DFT results

r2SCAN run on amorphous InGaZnO4, O atom (bonded to 2 In, 1 Ga and 1 Zn; 3.33 Å from the defect) at interstitial H (charge -1; as H on metal; nearest metals Zn at 1.6 Å, Zn at 1.8 Å, In at 2.7 Å, In at 2.7 Å and Zn at 3.2 Å) (remark: such values missed their lab check; a learned potential made the glass; usually not the lowest form at this charge; includes a lasting rearrangement of the glass) finished: ¹⁷O quadrupolar coupling constant C_Q = 1.97 MHz, quadrupole asymmetry parameter η = 0.45
rev-vdW-DF2//r2SCAN+rVV10 run on a-SiO2 slab carrying 1.4 free OH per nm² of surface, etch step (*O)3Si(OH) + HF(g) → (*O)2SiF(OH) + *OH (HF breaking the Si-O back bond), at the Si atom initially coordinated to four O atoms at 1.62, 1.64, 1.64 and 1.66 Å, breaking the 1.64 Å bond, 1.45 nm² supercell (remark: r2SCAN+rVV10 missed its lab check on barriers; a lower adsorbed state, with the proton already passed, may exist; one patch of a glass that a learned potential made; one site of one small amorphous model; the surface is metastable, as it has a lower form) finished: Ea (from the adsorbed state) = 1.09 eV
r2SCAN+rVV10 run on HfCp(NMe2)3 adsorbed on Mo(110), with half a layer of O in threefold hollows (2×1), 0.89 intact molecules per nm² (remark: at best metastable, as a reacted form is lower in r2SCAN+rVV10) finished: shortest bond from adsorbate N to surface Mo = 2.32 Å, shortest bond from adsorbate Hf to surface O = 2.23 Å, largest change in d(Hf–N) from the free to the adsorbed molecule = 0.291 Å, largest change in d(Hf–C) from the free to the adsorbed molecule = 0.076 Å, largest change in d(C–N) from the free to the adsorbed molecule = 0.034 Å
one-shot HSE06 on r2SCAN+rVV10 orbitals and geometries run on free-standing (111) slab of cubic (Fm-3m) HfO2 with 4 cation layers, clean surface, symmetry-constrained (remark: not checked against measurements; keeps its phase only while its symmetry is held; the k-mesh can miss a band edge) finished: ionization energy averaged over both surfaces = 7.95 eV, depth of the conduction band minimum below the vacuum level, averaged over both faces = 2.19 eV, calculated band gap (counting any surface states) = 5.8 eV
transition-state theory on r2SCAN+rVV10 run on bare Ru(0001), reaction HfI4 → HfI3* + I* at a full inhibitor layer of aniline (bound by aniline → C6H6N* + ½ H2; 1.9 per nm²), less one molecule per cell,, 1.57 nm² cell, gas at 10 Pa (remark: not checked against measurements; other bonds change too; with estimated vibrations) finished: activation energy for reaction out of the adsorbed state from the Arrhenius equation at 250 °C = 0.11 eV, log10 of the attempt frequency for reaction from the adsorbed state in s⁻¹ at 250 °C = 13.1, decadic logarithm of the rate coefficient in s⁻¹ for reaction out of the adsorbed state at 250 °C = 12.0, decadic logarithm of the reverse reaction rate constant, k in s⁻¹, at 250 °C = 11.3, log10 of the site-normalised forward rate (s⁻¹) at 250 °C, reverse step neglected = 3.9
ωB97M-V//ωB97X-D3(BJ) run on gas-phase dissociative electron attachment e⁻ + BH(NEtMe) → B(NEtMe) + H⁻ (remark: not checked against measurements) finished: reaction threshold energy from thermochemistry at 0 K = 2.09 eV
HSE06 on r2SCAN+rVV10 geometries run on Gd-Ta co-doped m-ZrO2 (P21/c), 6.25 cat% Gd and 6.25 cat% Ta, 0 GPa, Zr28Gd2Ta2O64 quasirandom supercell, single configuration (remark: not checked against measurements; 4f levels left out) finished: HOMO offset relative to the polar orthorhombic Pca2_1 phase, with levels aligned at the anions = -0.02 eV, E_CBM − E_CBM(polar Pca21 phase), aligned at the anions = -0.18 eV
PBEsol ΔSCF on r2SCAN+rVV10 geometries run on Si(100)-(2×1):H with H–Si–Si–H dimers, C atom (in C5H13O2Si; bonded to 3 H and O; one of 2 alike) of the adsorbed product of the step Si-H* + Si(nPr)(OMe)3 → Si-Si(nPr)(OMe)2* + MeOH, surface coverage 0.85 nm⁻² (remark: its lab check passed, but had no case like this; the product may have lower forms) finished: binding energy Eb of the carbon 1s level with respect to the vacuum level of the surface without adsorbates (calibrated to one measured line) = 290.79 eV